Computed values

According to DFT-r2SCAN, trigonal ZnGa3Al2As6 (P31m) has a theoretical density of 4.74 g/cm^3, a signed distance to the hull of all other phases (positive above) of 51 meV atom⁻¹, a cohesion energy of 3.29 eV/atom and a D(EF) of 0.25 per eV per atom.